Simulation summary

HfO2 in the polar orthorhombic Pca2₁ phase with Y on 6.25% of the cation sublattice, layered by filling adjacent cation planes ⊥ b in turn, and charge-compensating vacancies on 1.56% of O sites, mechanically free Hf30Y2O63 cell, single-domain switching, spacer layers turning polar and polar layers nonpolar | DFT-LDA (remark: the same calculation in r2SCAN+rVV10 missed its lab check; another path to the same state is lower; real films switch at far lower fields) | intrinsic coercive field from the path's steepest slope (forward) 22.6 MV/cm | intrinsic coercive field from the path's steepest slope (backward) 20.5 MV/cm
Pca2₁ Hf0.5Zr0.5O2 with 6.25% Ga on cation sites, compensated by vacancies on 1.56% of O sites, biaxially strained (0%) (111) film, single Hf15Zr15Ga2O63 SQS, coherent polarization reversal, O-crossing path through Pbcm (cation planes traversed) | r2SCAN meta-GGA (remark: the same calculation in r2SCAN+rVV10 missed its lab check; real films switch at far lower fields) | intrinsic coercive field from the path's steepest slope (forward) 16.9 MV/cm | intrinsic coercive field from the path's steepest slope (backward) 16.1 MV/cm
polar orthorhombic (Pca21) ZrO2 with Ce on 6.25% of the cation sites, (001) thin film, in-plane biaxial strain 0%, one Zr30Ce2O64 quasirandom supercell, homogeneous ferroelectric switching along the polar/spacer layer-exchange path | r2SCAN meta-GGA (remark: the same calculation in r2SCAN+rVV10 missed its lab check; real films switch at far lower fields) | intrinsic coercive field from the path's steepest slope (forward) 8.6 MV/cm | intrinsic coercive field from the path's steepest slope (backward) 8.3 MV/cm
polar orthorhombic (Pca21) ZrO2 with Yb on 6.25% of the cation sites and compensating vacancies on 1.56% of the O sites, stress-free, one quasi-random Zr30Yb2O63 cell, uniform polarization reversal with oxygen crossing the cation planes, through Pbcm | DFT-LDA (remark: the same calculation in r2SCAN+rVV10 missed its lab check; real films switch at far lower fields) | intrinsic coercive field from the path's steepest slope (forward) 16.2 MV/cm | intrinsic coercive field from the path's steepest slope (backward) 14.8 MV/cm
Pca2₁ HfO2 with 12.5% Sm on cation sites, compensated by vacancies on 3.12% of O sites, σ = 0, Hf28Sm4O62 SQS (one configuration), homogeneous P reversal through Pbcm, O anions traversing the metal planes | DFT-LDA (remark: the same calculation in r2SCAN+rVV10 missed its lab check; real films switch at far lower fields) | intrinsic coercive field from the path's steepest slope (forward) 21.8 MV/cm | intrinsic coercive field from the path's steepest slope (backward) 30.5 MV/cm
Pca2₁ Hf0.5Zr0.5O2 with 12.5% Bi on cation sites, compensated by vacancies on 3.12% of O sites, stress-free, one SQS (Hf14Zr14Bi4O62), homogeneous switching, polar layers become spacers and spacers become polar | r2SCAN+rVV10 (remark: this method missed its lab check; real films switch at far lower fields) | intrinsic coercive field from the path's steepest slope (forward) 11.1 MV/cm | intrinsic coercive field from the path's steepest slope (backward) 2.5 MV/cm
lanthanum-doped wurtzite Al0.75Sc0.25N (16.7% of cation sites), (0001) film with εxx = εyy = +2% in the film plane, one Al28Sc12La8N48 SQS supercell, all dipoles reversed together via the layered hexagonal structure | DFT-LDA (remark: the same calculation in r2SCAN+rVV10 missed its lab check; real films switch at far lower fields) | intrinsic coercive field from the path's steepest slope (forward) 18.4 MV/cm | intrinsic coercive field from the path's steepest slope (backward) 23.5 MV/cm
Y,Ta-codoped polar orthorhombic ZrO2 (Pca2₁) with 6.25% Y and 6.25% Ta on the cation sites, film orientation (001), biaxial strain 0%, one Zr28Y2Ta2O64 SQS, switching path: uniform, via tetragonal | DFT-LDA (remark: the same calculation in r2SCAN+rVV10 missed its lab check; probably an upper bound; real films switch at far lower fields) | intrinsic coercive field from the path's steepest slope (forward) 10.1 MV/cm | intrinsic coercive field from the path's steepest slope (backward) 9.3 MV/cm
polar orthorhombic (Pca21) ZrO2 with Mg on 6.25% of the cation sites and compensating vacancies on 3.12% of the O sites, stress-free, one quasi-random Zr30Mg2O62 cell, uniform polarization reversal with oxygen crossing the cation planes, through Pbcm | DFT (PBEsol) (remark: the same calculation in r2SCAN+rVV10 missed its lab check; real films switch at far lower fields) | intrinsic coercive field from the path's steepest slope (forward) 21.4 MV/cm | intrinsic coercive field from the path's steepest slope (backward) 12.6 MV/cm
Pca2₁ HfO2 with 6.25% Al on cation sites, compensated by vacancies on 1.56% of O sites, biaxially strained (+1%) (111) film, single Hf30Al2O63 SQS, coherent polarization reversal, O-crossing path through Pbcm (cation planes traversed) | DFT (PBEsol) (remark: the same calculation in r2SCAN+rVV10 missed its lab check; real films switch at far lower fields) | intrinsic coercive field from the path's steepest slope (forward) 18.1 MV/cm | intrinsic coercive field from the path's steepest slope (backward) 17.8 MV/cm
polar orthorhombic (Pca21) Hf0.5Zr0.5O2 with Ge on 6.25% of the cation sites, σ = 0, Hf15Zr15Ge2O64 SQS (one configuration), homogeneous P reversal through Pbcm, O anions traversing the metal planes | DFT (PBEsol) (remark: the same calculation in r2SCAN+rVV10 missed its lab check; real films switch at far lower fields) | intrinsic coercive field from the path's steepest slope (forward) 17.5 MV/cm | intrinsic coercive field from the path's steepest slope (backward) 17.6 MV/cm
Pca21-phase HfO2 doped with 6.25% Y and 3.12% Ce (cation-site basis) and containing 1.56% compensating O vacancies (O-site basis), σ = 0, Hf29Y2CeO63 SQS (one configuration), homogeneous P reversal through P4_2/nmc | DFT-LDA (remark: the same calculation in r2SCAN+rVV10 missed its lab check; real films switch at far lower fields) | intrinsic coercive field from the path's steepest slope (forward) 13.0 MV/cm | intrinsic coercive field from the path's steepest slope (backward) 9.9 MV/cm
lutetium-doped wurtzite AlN (4.17% of cation sites), σ = 0, Al46Lu2N48 SQS (one configuration), homogeneous P reversal, wurtzite → h-BN-like → inverted wurtzite | DFT (PBEsol) (remark: the same calculation in r2SCAN+rVV10 missed its lab check; real films switch at far lower fields) | intrinsic coercive field from the path's steepest slope (forward) 26.0 MV/cm | intrinsic coercive field from the path's steepest slope (backward) 26.0 MV/cm
polar orthorhombic (Pca21) Hf0.5Zr0.5O2 with La on 6.25% of the cation sites and compensating vacancies on 1.56% of the O sites, (001) film at +2% biaxial strain, one quasi-random Hf15Zr15La2O63 cell, uniform polarization reversal with oxygen crossing the cation planes, through Pbcm | r2SCAN meta-GGA (remark: the same calculation in r2SCAN+rVV10 missed its lab check; real films switch at far lower fields) | intrinsic coercive field from the path's steepest slope (forward) 16.5 MV/cm | intrinsic coercive field from the path's steepest slope (backward) 16.3 MV/cm
wurtzite AlN with Sc on 41.7% of the cation sites, with the dopants confined to every second basal plane, stress-free, Al28Sc20N48 cell, uniform polarization reversal through the layered hexagonal structure | r2SCAN meta-GGA (remark: the same calculation in r2SCAN+rVV10 missed its lab check; real films switch at far lower fields) | intrinsic coercive field from the path's steepest slope (forward) 15.0 MV/cm | intrinsic coercive field from the path's steepest slope (backward) 15.0 MV/cm
Pca2₁ ZrO2 with 6.25% Zn on cation sites, compensated by vacancies on 3.12% of O sites, σ = 0, Zr30Zn2O62 SQS (one configuration), homogeneous P reversal through Pbcm, O anions traversing the metal planes | DFT-LDA (remark: the same calculation in r2SCAN+rVV10 missed its lab check; includes an atom's hop to another site; real films switch at far lower fields) | intrinsic coercive field from the path's steepest slope (forward) 20.0 MV/cm | intrinsic coercive field from the path's steepest slope (backward) 11.6 MV/cm
scandium-doped wurtzite GaN (16.7% of cation sites), (0001) film with εxx = εyy = -1% in the film plane, one Ga40Sc8N48 SQS supercell, all dipoles reversed together via the layered hexagonal structure | DFT (PBEsol) (remark: the same calculation in r2SCAN+rVV10 missed its lab check; real films switch at far lower fields) | intrinsic coercive field from the path's steepest slope (forward) 37.6 MV/cm | intrinsic coercive field from the path's steepest slope (backward) 37.9 MV/cm
magnesium-doped wurtzite ZnO (50% of cation sites), (0001) film with εxx = εyy = +3% in the film plane, one Zn24Mg24O48 SQS supercell, all dipoles reversed together via the layered hexagonal structure | r2SCAN meta-GGA (remark: the same calculation in r2SCAN+rVV10 missed its lab check; real films switch at far lower fields) | intrinsic coercive field from the path's steepest slope (forward) 5.7 MV/cm | intrinsic coercive field from the path's steepest slope (backward) 5.8 MV/cm
polar orthorhombic (Pca21) HfO2 with Fe on 12.5% of the cation sites and compensating vacancies on 3.12% of the O sites, stress-free, one quasi-random Hf28Fe4O62 cell, uniform polarization reversal with the polar and spacer layers swapping roles | DFT (PBEsol) (remark: the same calculation in r2SCAN+rVV10 missed its lab check; an electronic state is unsure; another path to the same state is lower; real films switch at far lower fields) | intrinsic coercive field from the path's steepest slope (forward) 16.6 MV/cm | intrinsic coercive field from the path's steepest slope (backward) 14.7 MV/cm
polar orthorhombic (Pca21) HfO2 with Al on 6.25% of the cation sites, Ce on 3.12% of the cation sites and compensating vacancies on 1.56% of the O sites, stress-free, one quasi-random Hf29Al2CeO63 cell, uniform polarization reversal with oxygen crossing the cation planes, through Pbcm | r2SCAN+rVV10 (remark: this method missed its lab check; includes an atom's hop to another site; real films switch at far lower fields) | intrinsic coercive field from the path's steepest slope (forward) 16.3 MV/cm | intrinsic coercive field from the path's steepest slope (backward) 16.3 MV/cm
wurtzite AlN with Sc on 25% of the cation sites, (0001) film at 0% biaxial strain, one quasi-random Al36Sc12N48 cell, uniform polarization reversal through the layered hexagonal structure | DFT-LDA (remark: the same calculation in r2SCAN+rVV10 missed its lab check; real films switch at far lower fields) | intrinsic coercive field from the path's steepest slope (forward) 24.0 MV/cm | intrinsic coercive field from the path's steepest slope (backward) 23.5 MV/cm
Pca2₁ Hf0.5Zr0.5O2 with 3.12% Mg on cation sites, compensated by vacancies on 1.56% of O sites, biaxially strained (+3%) (111) film, single Zr16Hf15MgO63 SQS, coherent polarization reversal, O-crossing path through Pbcm (cation planes traversed) | DFT (PBEsol) (remark: the same calculation in r2SCAN+rVV10 missed its lab check; real films switch at far lower fields) | intrinsic coercive field from the path's steepest slope (forward) 16.9 MV/cm | intrinsic coercive field from the path's steepest slope (backward) 16.6 MV/cm
polar orthorhombic (Pca21) ZrO2 with Ge on 6.25% of the cation sites, biaxially strained (+1%) (111) film, single Zr30Ge2O64 SQS, coherent polarization reversal, O-crossing path through Pbcm (cation planes traversed) | DFT (PBEsol) (remark: the same calculation in r2SCAN+rVV10 missed its lab check; real films switch at far lower fields) | intrinsic coercive field from the path's steepest slope (forward) 16.7 MV/cm | intrinsic coercive field from the path's steepest slope (backward) 17.9 MV/cm
magnesium- and tantalum-codoped wurtzite GaN, with 25% and 12.5% of cation sites occupied, respectively, σ = 0, Ga30Mg12Ta6N48 SQS (one configuration), homogeneous P reversal, wurtzite → h-BN-like → inverted wurtzite | r2SCAN meta-GGA (remark: the same calculation in r2SCAN+rVV10 missed its lab check; real films switch at far lower fields) | intrinsic coercive field from the path's steepest slope (forward) 23.9 MV/cm | intrinsic coercive field from the path's steepest slope (backward) 23.1 MV/cm